Calculated properties

crystal; system; theory; remark; Si 2p3/2 core-level binding energy (CLBE, from the surface's pre-adsorption vacuum level, aligned to one measured peak) [eV]; Si 2p3/2 CLS relative to the substrate component [eV]
OH/H-terminated Si(100)-(2×1) (one of each per dimer, all OH on the same side of the dimer row); "surface Si atom (bonded to H and 2 Si, and to Sn of the adsorbate; 1.5 Å below the adsorbate-free surface's top heavy atom) beside reacted Sn(NMe2)4 (split into C6H19N3Sn (with H from the slab, on Si) and C2H6N (on Si)), coverage = 0.85/nm2"; HSE06 ΔSCF on r2SCAN+rVV10 geometries; "its lab check passed, but had no case like this; other products may be lower"; 104.47; 0.79